Calculated properties

Formula  System  Method  Remark  Result
NH₃ binding to [Ba(H₂O)₉]²⁺ in water (giving [Ba(NH₃)(H₂O)₈]²⁺ + H₂O)  -  r2SCAN-D4/SMD//B3LYP-D4 with no outer waters  the same calculation in ωB97M-V/SMD missed its lab check; the method's mean absolute error on like measurements is 10.1 log units  log10 of the binding constant at 25 °C -0.3
addition of one C₆H₄O₂²⁻ to aqueous [Al(C₆H₄O₂)₂(H₂O)₂]⁻, giving [Al(C₆H₄O₂)₃]³⁻ with release of 2 H₂O  ligand, in any protonation state: catecholate  ωB97M-V/C-PCM//B3LYP-D4 with no outer waters  the same calculation in ωB97M-V/SMD missed its lab check  log10 of the binding constant at 25 °C 24.7
reaction [Ce(H₃SiO₄)(H₂O)₇]²⁺ + H₃SiO₄⁻ ⇌ [Ce(H₃SiO₄)₂(H₂O)₆]⁺ + H₂O in aqueous solution  ligand, in any protonation state: silicate  ωB97M-V/SMD//B3LYP-D4 with 12 explicit outer waters  this method missed its lab check; the method's mean absolute error on like measurements is 2.5 log units  log10 of the binding constant at 25 °C 4.0; standard Gibbs energy of reaction at 25 °C -22.7 kJ/mol
displacement of 2 H₂O from aqueous [Ce(H₂O)₈]³⁺ by one C₂H₆O₂ to form [Ce(C₂H₆O₂)(H₂O)₆]³⁺  ligand, in any protonation state: ethylene glycol  ωB97M-V/C-PCM//B3LYP-D4 with no outer waters  the same calculation in ωB97M-V/SMD missed its lab check  log10 of the binding constant at 25 °C -1.1
formation of [Cr(C₂H₈NO)(OH)(H₂O)₄]³⁺ from [Cr(H₂O)₆]³⁺ and C₂H₇NO in water with loss of H₂O  ligand, in any protonation state: ethanolamine  r2SCAN-D4/SMD//B3LYP-D4 with 12 explicit outer waters  the same calculation in ωB97M-V/SMD missed its lab check; the method's mean absolute error on like measurements is 2.9 log units  log10 of the binding constant at 25 °C 2.9
the aqueous equilibrium [Rh(H2O)6]³⁺ + C2H3N3 ⇌ [Rh(C2H3N3)(H2O)5]³⁺ + H2O  ligand, in any protonation state: 1,2,4-triazole  LC-ωPBE-D3(BJ)/SMD//B3LYP-D4 with no outer waters  the same calculation in ωB97M-V/SMD missed its lab check; the method's mean absolute error on like measurements is 10.4 log units  log10 of the binding constant at 25 °C 11.9
addition of one C₂O₄²⁻ to aqueous [Ru(C₂O₄)₂(H₂O)₂]⁻, giving [Ru(C₂O₄)₃]³⁻ with release of 2 H₂O  ligand, in any protonation state: oxalate  r2SCAN-D4/SMD//B3LYP-D4 with 12 explicit outer waters  the same calculation in ωB97M-V/SMD missed its lab check; the method's mean absolute error on like measurements is 2.9 log units  log10 of the binding constant at 25 °C 0.7
binding of CH₂N₅⁻ to [Pb(CH₂N₅)(H₂O)₄]⁺ in water to form [Pb(CH₂N₅)₂(H₂O)₃] and H₂O  ligand, in any protonation state: 5-aminotetrazolate  ωB97M-V/C-PCM//B3LYP-D4 with no outer waters  the same calculation in ωB97M-V/SMD missed its lab check  log10 of the binding constant at 25 °C 3.5
addition of one C₃H₂O₄²⁻ to aqueous [Al(C₃H₂O₄)₂(H₂O)₂]⁻, giving [Al(C₃H₂O₄)₃]³⁻ with release of 2 H₂O  ligand, in any protonation state: malonate  LC-ωPBE-D3(BJ)/SMD//B3LYP-D4 with no outer waters  the same calculation in ωB97M-V/SMD missed its lab check; the method's mean absolute error on like measurements is 10.4 log units  log10 of the binding constant at 25 °C 12.9
formation of [Ce(C₆H₄O₂)₂(H₂O)₄]⁻ from [Ce(C₆H₄O₂)(H₂O)₆]⁺ and C₆H₄O₂²⁻ in aqueous solution with release of 2 H₂O  ligand, in any protonation state: catecholate  r2SCAN-D4/SMD//B3LYP-D4 with 12 explicit outer waters  the same calculation in ωB97M-V/SMD missed its lab check; the method's mean absolute error on like measurements is 2.9 log units; Ce's f orbital was held fixed, which can move it by several kJ/mol  log10 of the binding constant at 25 °C 6.2
the aqueous equilibrium [GaBr(H2O)5]²⁺ + Br⁻ ⇌ [GaBr2(H2O)4]⁺ + H2O  -  ωB97M-V/SMD//B3LYP-D4 with 12 explicit outer waters plus a DLPNO-CCSD(T) correction found without them  the same calculation in ωB97M-V/SMD missed its lab check; the method's mean absolute error on like measurements is 2.3 log units  log10 of the binding constant at 25 °C -3.5
aqueous-phase displacement of H₂O from the [RuBr(H₂O)₅]²⁺ ion by Br⁻ to form [RuBr₂(H₂O)₄]⁺  -  ωB97M-V/SMD//B3LYP-D4 with no outer waters  this method missed its lab check; the method's mean absolute error on like measurements is 9.3 log units  log10 of the binding constant at 25 °C 10.6; standard Gibbs energy of reaction at 25 °C -60.5 kJ/mol
binding of CH₂N₅⁻ to [Pd(CH₃N₅)(OH)(H₂O)₂]⁺ in water to form [Pd(CH₂N₅)(CH₃N₅)(OH)(H₂O)] and H₂O  ligand, in any protonation state: 5-aminotetrazolate  ωB97M-V/SMD//B3LYP-D4 with no outer waters  this method missed its lab check; the method's mean absolute error on like measurements is 9.3 log units  log10 of the binding constant at 25 °C 11.6; standard Gibbs energy of reaction at 25 °C -66.0 kJ/mol
formation of [CuI₂(H₂O)]⁻ from [CuI(H₂O)₃] and I⁻ in aqueous solution with release of 2 H₂O  -  ωB97M-V/C-PCM//B3LYP-D4 with no outer waters  the same calculation in ωB97M-V/SMD missed its lab check  log10 of the binding constant at 25 °C 6.0
the aqueous equilibrium [Ga(C6H5N3)(H2O)5]³⁺ + C6H5N3 ⇌ [Ga(C6H5N3)2(H2O)4]³⁺ + H2O  ligand, in any protonation state: benzotriazole  LC-ωPBE-D3(BJ)/SMD//B3LYP-D4 with no outer waters  the same calculation in ωB97M-V/SMD missed its lab check; the method's mean absolute error on like measurements is 10.4 log units  log10 of the binding constant at 25 °C 2.7
equilibrium [RhCl₃(H₂O)₃](aq) + Cl⁻(aq) ⇌ [RhCl₄(H₂O)₂]⁻(aq) + H₂O  -  PBE0-D3(BJ)/SMD//B3LYP-D4 with no outer waters  the same calculation in ωB97M-V/SMD missed its lab check; the method's mean absolute error on like measurements is 10.0 log units  log10 of the binding constant at 25 °C 8.2
[Ba(H₂O)₉]²⁺ + C₂O₄²⁻ = [Ba(C₂O₄)(H₂O)₈] + H₂O (aqueous)  ligand, in any protonation state: oxalate  r2SCAN-D4/SMD//B3LYP-D4 with 12 explicit outer waters  the same calculation in ωB97M-V/SMD missed its lab check; the method's mean absolute error on like measurements is 2.9 log units  log10 of the binding constant at 25 °C 2.6
solution equilibrium [Bi(H₂O)₈]^3+ + C₁₀H₁₂N₂O₈^4- <=> [Bi(C₁₀H₁₂N₂O₈)(H₂O)₂]^- + 6 H₂O (water as solvent)  ligand, in any protonation state: ethylenediaminetetraacetate  r2SCAN-D4/SMD//B3LYP-D4 with no outer waters  the same calculation in ωB97M-V/SMD missed its lab check; the method's mean absolute error on like measurements is 10.1 log units  log10 of the binding constant at 25 °C 57.7
the aqueous equilibrium [Mn(H2O)6]³⁺ + C2O4²⁻ ⇌ [Mn(C2O4)(H2O)4]⁺ + 2 H2O  ligand, in any protonation state: oxalate  ωB97M-V/C-PCM//B3LYP-D4 with no outer waters  the same calculation in ωB97M-V/SMD missed its lab check  log10 of the binding constant at 25 °C 48.1
binding of the C₅H₁₀NO₂S⁻ anion to [Zn(H₂O)₆]²⁺ yielding [Zn(C₅H₁₀NO₂S)(H₂O)₃]⁺ + 3 H₂O in water  ligand, in any protonation state: L-methioninate  PBE0-D3(BJ)/SMD//B3LYP-D4 with 12 explicit outer waters  the same calculation in ωB97M-V/SMD missed its lab check; the method's mean absolute error on like measurements is 3.3 log units  log10 of the binding constant at 25 °C 9.3
complexation of [Co(SO₄)(H₂O)₅]⁺ by SO₄²⁻ in aqueous solution, forming [Co(SO₄)₂(H₂O)₄]⁻ and releasing H₂O  ligand, in any protonation state: sulfate  r2SCAN-D4/SMD//B3LYP-D4 with 12 explicit outer waters  the same calculation in ωB97M-V/SMD missed its lab check; the method's mean absolute error on like measurements is 2.9 log units  log10 of the binding constant at 25 °C 5.0
binding of the C₆H₁₂NO₄⁻ anion to [Zn(H₂O)₆]²⁺ yielding [Zn(C₆H₁₂NO₄)(H₂O)₂]⁺ + 4 H₂O in water  ligand, in any protonation state: bicinate  ωB97M-V/SMD//B3LYP-D4 with 12 explicit outer waters  this method missed its lab check; the method's mean absolute error on like measurements is 2.5 log units  log10 of the binding constant at 25 °C 10.0; standard Gibbs energy of reaction at 25 °C -57.2 kJ/mol
C₃H₄N₂ binding to [Sn(C₃H₄N₂)(H₂O)₃]²⁺ in water (giving [Sn(C₃H₄N₂)₂(H₂O)₂]²⁺ + H₂O)  ligand, in any protonation state: imidazole  LC-ωPBE-D3(BJ)/SMD//B3LYP-D4 with no outer waters  the same calculation in ωB97M-V/SMD missed its lab check; the method's mean absolute error on like measurements is 10.4 log units  log10 of the binding constant at 25 °C 4.9
binding of the C₂H₄NO₂⁻ anion to [Cr(C₂H₄NO₂)(H₂O)₄]²⁺ yielding [Cr(C₂H₄NO₂)₂(H₂O)₂]⁺ + 2 H₂O in water  ligand, in any protonation state: glycinate  ωB97M-V/SMD//B3LYP-D4 with no outer waters  this method missed its lab check; the method's mean absolute error on like measurements is 9.3 log units  log10 of the binding constant at 25 °C 19.3; standard Gibbs energy of reaction at 25 °C -110.0 kJ/mol